Simulation summary

According to SevenNet-0+D3(BJ) (machine-learned potential), BaSrZr2O6 (space group P4/mmm) has an energy of mixing from BaZrO3 and SrZrO3 in the Pm-3m structure of 0.263 meV/atom.